With DFT-PBE, we obtain for Ga_Si (site 6 of 7) in ordered Ge₀.₁₂₅Si₀.₈₇₅C (space group P3m1, #156) (14.3% Ga-doped) (remark: doubtful) a mean dopant–neighbour distance over the 4 closest atoms of 2.035 angstrom and a relative change in volume per atom of 2.835 %. With DFT-PBEsol, we obtain for NbVO₄(1 0 0) surface (space group P4̄2₁m, #113) (7.0 Å thick layer) a total magnetic moment per atom of 0.2 μB/atom. Calculations on ordered NaCl₀.₅Br₀.₅(112̄0) surface (space group R3̄m, #166) (15.9 Å thick layer) with DFT (LDA) yield a CBM depth below vacuum of 2.3 eV. With DFT-PBE, we obtain for Sn substituting for Al (site 4 of 6) in RuNiAl2 (space group P4mm) (16.7% Sn) a density of states N(E) averaged over approximately E_F ± 0.4 eV of 0.479 states/eV per atom. With PET-OMAD-S (machine-learned potential), we obtain for neutral V_Ag in cuprite-type disilver oxide (48-atom cell, Ag-rich growth conditions) a defect formation enthalpy ΔH_f of 0.3 eV. With DFT-PBEsol, we obtain for ordered NiGe₀.₅Si₀.₅(1 1 0) surface (space group Pmm2, #25) (4.5 Å thick layer) a work function Φ of 4.9 eV. Calculations on neutral Al_Cu in AlCuNi (space group Imm2, #44) (pure-element reservoirs, 27-atom supercell) with PET-OMAD-S (machine-learned potential) yield a defect formation enthalpy ΔH_f of -0.6 eV. Calculations on an ultrathin sheet of ordered InSe₀.₅S₀.₅ (space group R3m, #160) (3 layers thick) with DFT (LDA) (remark: doubtful) yield an E_vac − E_VBM of 6.1 eV.